When CoZnOSe [P3m1] is calculated with DFT-PBEsol (remark: without LO-TO splitting), the top optical phonon is 517 cm⁻¹.
When ZnSnPbCl$_{6}$ [P312] is calculated with PET-OMat-S (machine-learned potential) (remark: without LO-TO splitting), the top optical phonon is 244 cm⁻¹.